DFT results

tetragonal ordered SrHf₀.₅Zr₀.₅O₃ (P4/mbm, #127)
functional: DFT (PBE)
remark: doubtful: it includes the strain energy of another functional's geometry
energy relative to the I4/m order: 0.005 meV/atom